Computed values

We ran transition-state theory with Eckart tunneling on PW6B95-D3(BJ)//ωB97X-D3(BJ) on the gas-phase protolysis AlH(CH3)2 + PH3 → Al(CH3)2(PH2) + H2 (remark: the same calculation in ωB97M-V missed its lab check on rates) and found that its log₁₀ of the rate coefficient in cm³ molecule⁻¹ s⁻¹ at 100 °C in the high-pressure limit is -21.5, its log₁₀ of the rate coefficient in cm³ molecule⁻¹ s⁻¹ at 200 °C in the high-pressure limit is -19.9, its log₁₀ of the rate coefficient in cm³ molecule⁻¹ s⁻¹ at 300 °C in the high-pressure limit is -18.7 and its log₁₀ of the rate coefficient in cm³ molecule⁻¹ s⁻¹ at 400 °C in the high-pressure limit is -17.9.